{"compound": "MoW2TiSi8", "space_group": "Cmmm", "method": "r2SCAN", "theoretical density [g/cm3]": 7.538, "nearest-neighbor distance averaged over all atoms [Å]": 2.615, "unit cell dimension a [Å]": 6.417, "cell length b [Å]": 15.79, "cell length c [Å]": 3.202, "average Ti-site bond length (10 nearest neighbors) [Å]": 2.624}
{"compound": "B1 PbSe", "method": "rVV10", "theoretical density [g/cm3]": 7.775, "nearest-neighbor distance averaged over all atoms [Å]": 3.126, "unit cell dimension a [Å]": 6.253, "average Pb-site bond length (3 nearest neighbors) [Å]": 3.126, "measured": "density 8.3 g/cm³ (rock salt, 300 K), a = 6.125 Å (cubic)"}
{"compound": "IrSiGe", "space_group": "Pmn2_1", "method": "r2SCAN", "theoretical density [g/cm3]": 9.919, "nearest-neighbor distance averaged over all atoms [Å]": 2.414, "unit cell dimension a [Å]": 2.859, "cell length b [Å]": 5.795, "cell length c [Å]": 5.919, "average Ir-site bond length (8 nearest neighbors) [Å]": 2.566}
{"compound": "Ti2PbMgO6", "space_group": "Pmm2", "method": "HSE06", "theoretical density [g/cm3]": 5.390, "nearest-neighbor distance averaged over all atoms [Å]": 1.917, "unit cell dimension a [Å]": 3.751, "cell length b [Å]": 7.519, "average Mg-site bond length (8 nearest neighbors) [Å]": 2.511}
{"compound": "cubic BAs", "space_group": "F-43m", "system": "-3% uniaxial strain along [001]", "method": "HSE06", "theoretical density [g/cm3]": 5.335, "nearest-neighbor distance averaged over all atoms [Å]": 2.055, "minimum first-shell coordination distance d_min of As [Å]": 2.055, "longest As bond length in the first coordination shell [Å]": 2.055, "⟨ε⊥⟩ [%]": 0.641, "measured": "unstrained BAs (zincblende, F-43m): density 5.22 g/cm³ (300 K)"}
{"compound": "Mn2CaO8", "space_group": "P-3m1", "method": "r2SCAN+D3(BJ)", "theoretical density [g/cm3]": 2.944, "nearest-neighbor distance averaged over all atoms [Å]": 1.655, "unit cell dimension a [Å]": 6.021, "average Ca-site bond length (6 nearest neighbors) [Å]": 2.327}
{"compound": "MgAu2Ga", "space_group": "P4/mmm", "method": "PBEsol", "theoretical density [g/cm3]": 12.07, "nearest-neighbor distance averaged over all atoms [Å]": 2.808, "unit cell dimension a [Å]": 4.336, "cell length c [Å]": 3.570, "average Au-site bond length (12 nearest neighbors) [Å]": 2.894}
{"compound": "GeS", "space_group": "Cmc2_1", "method": "rev-vdW-DF2", "theoretical density [g/cm3]": 4.130, "nearest-neighbor distance averaged over all atoms [Å]": 2.440, "unit cell dimension a [Å]": 3.728, "cell length b [Å]": 10.74, "cell length c [Å]": 4.206, "average Ge-site bond length (3 nearest neighbors) [Å]": 2.467, "measured": "GeS (amorphous): density 3.31 g/cm³ (freshly precipitated powder)"}
{"compound": "GaPtTiSc", "space_group": "P4mm", "method": "r2SCAN", "theoretical density [g/cm3]": 8.929, "nearest-neighbor distance averaged over all atoms [Å]": 2.786, "unit cell dimension a [Å]": 2.933, "cell length c [Å]": 7.732, "average Pt-site bond length (12 nearest neighbors) [Å]": 2.848}
{"compound": "Zn2NiCoZr2Sc2", "space_group": "I4mm", "method": "r2SCAN", "theoretical density [g/cm3]": 6.331, "nearest-neighbor distance averaged over all atoms [Å]": 2.748, "unit cell dimension a [Å]": 4.559, "cell length c [Å]": 13.14, "average distance d_avg from Co to the 8 nearest atoms [Å]": 2.756, "average distance d_avg from Ni to the 8 nearest atoms [Å]": 2.753}
{"compound": "AuCuPd2Ba4P4", "space_group": "Imm2", "method": "r2SCAN", "theoretical density [g/cm3]": 6.478, "nearest-neighbor distance averaged over all atoms [Å]": 2.741, "unit cell dimension a [Å]": 4.247, "cell length b [Å]": 18.76, "cell length c [Å]": 7.376, "average distance d_avg from Cu to the 3 nearest atoms [Å]": 2.383}
{"compound": "Pb2Se3S", "space_group": "Pm", "method": "HSE06", "theoretical density [g/cm3]": 6.116, "nearest-neighbor distance averaged over all atoms [Å]": 2.478, "unit cell dimension a [Å]": 5.496, "cell length b [Å]": 4.509, "cell length c [Å]": 7.488, "β (conventional cell) [deg]": 90.93}
{"compound": "Li2GeSSe2", "space_group": "Cmc21", "method": "r2SCAN", "theoretical density [g/cm3]": 3.372, "nearest-neighbor distance averaged over all atoms [Å]": 2.366, "unit cell dimension a [Å]": 12.37, "cell length b [Å]": 7.035, "cell length c [Å]": 6.259, "average Li-site bond length (4 nearest neighbors) [Å]": 2.543}
{"compound": "ZrTaSn", "space_group": "P4/nmm", "method": "r2SCAN", "theoretical density [g/cm3]": 10.23, "nearest-neighbor distance averaged over all atoms [Å]": 2.889, "unit cell dimension a [Å]": 4.010, "cell length c [Å]": 7.888, "average Ta-site bond length (8 nearest neighbors) [Å]": 2.868}
{"compound": "Cd2HgSeTe2", "space_group": "Imm2", "method": "r2SCAN", "theoretical density [g/cm3]": 6.331, "nearest-neighbor distance averaged over all atoms [Å]": 2.761, "unit cell dimension a [Å]": 4.565, "cell length b [Å]": 4.566, "cell length c [Å]": 19.12, "average Hg-site bond length (4 nearest neighbors) [Å]": 2.772}
{"compound": "VAsO5", "space_group": "P4/nmm", "method": "HSE06+D3", "theoretical density [g/cm3]": 3.806, "unit cell dimension a [Å]": 6.382, "average As-site bond length (4 nearest neighbors) [Å]": 1.686}
{"compound": "Zn5Mg", "space_group": "R32", "method": "PBEsol", "theoretical density [g/cm3]": 6.475, "nearest-neighbor distance averaged over all atoms [Å]": 2.697, "unit cell dimension a [Å]": 4.681, "cell length c [Å]": 14.24, "average Zn-site bond length (12 nearest neighbors) [Å]": 2.772}
{"compound": "ZrHfLa2O7", "space_group": "Cm", "method": "r2SCAN", "theoretical density [g/cm3]": 5.487, "nearest-neighbor distance averaged over all atoms [Å]": 2.050, "unit cell dimension a [Å]": 7.156, "cell length b [Å]": 10.07, "cell length c [Å]": 5.637, "β (conventional cell) [deg]": 100.7}
{"compound": "BiFrN2", "space_group": "Fd-3m", "method": "r2SCAN", "theoretical density [g/cm3]": 6.985, "nearest-neighbor distance averaged over all atoms [Å]": 2.544, "unit cell dimension a [Å]": 9.564, "average Bi-site bond length (4 nearest neighbors) [Å]": 2.071}
{"compound": "BeCd3Te4", "space_group": "Amm2", "method": "r2SCAN", "theoretical density [g/cm3]": 5.584, "nearest-neighbor distance averaged over all atoms [Å]": 2.652, "unit cell dimension a [Å]": 4.462, "cell length b [Å]": 8.966, "cell length c [Å]": 12.73, "average Be-site bond length (4 nearest neighbors) [Å]": 2.557}
{"compound": "AlTi2Mo", "space_group": "Fm-3m", "method": "r2SCAN", "theoretical density [g/cm3]": 5.715, "nearest-neighbor distance averaged over all atoms [Å]": 2.743, "unit cell dimension a [Å]": 6.334, "average Ti-site bond length (8 nearest neighbors) [Å]": 2.743}
{"compound": "Al6PdGe2", "space_group": "P-62m", "method": "PBEsol", "theoretical density [g/cm3]": 4.569, "nearest-neighbor distance averaged over all atoms [Å]": 2.566, "unit cell dimension a [Å]": 6.674, "cell length c [Å]": 3.897, "average Pd-site bond length (9 nearest neighbors) [Å]": 2.582}
{"compound": "BiPdCe", "space_group": "P6_3/mmc", "method": "PBEsol", "theoretical density [g/cm3]": 10.40, "nearest-neighbor distance averaged over all atoms [Å]": 2.916, "unit cell dimension a [Å]": 4.707, "cell length c [Å]": 7.584, "average Bi-site bond length (3 nearest neighbors) [Å]": 2.717}
{"compound": "AlGaZn2Sc", "space_group": "Imm2", "method": "PBEsol", "theoretical density [g/cm3]": 5.445, "nearest-neighbor distance averaged over all atoms [Å]": 2.511, "unit cell dimension a [Å]": 3.878, "cell length b [Å]": 3.916, "cell length c [Å]": 10.94, "average Sc-site bond length (16 nearest neighbors) [Å]": 3.174}